{"formula": "rhombohedral ThLaS2", "sg": "R-3m", "xc": "r²SCAN", "net magnetic moment [μB per atom]": 0.00}